DFT results

Q: What does rev-vdW-DF2 give for Al(CH3)2Cl* → Al(CH3)2* + Cl* on Ni-precovered Al/Ni-terminated NiAl(110) (22.4 Ni/nm²) (0.94 nm² surface supercell) (remark: this method puts whole depositions too far uphill; the surface itself rearranges; the program warned about an electronic state; the layer rearranges into a higher form than its reference, and a lower one may exist; an adsorbed state may be short-lived; the layer rearranges into a lower form than its reference)?
A: The ΔE of reaction with adsorbates at infinite separation is 0.10 eV.

Task: estimate the optB88-vdW//rev-vdW-DF2 result for HCOOH* → CHOH* + O* on acac-precovered Rh(111) (1.3 acac/nm²) (1.57 nm² cell, acac: acetylacetonate) (remark: not checked against measurements).
Answer: ΔE of reaction with adsorbates at infinite separation 0.09 eV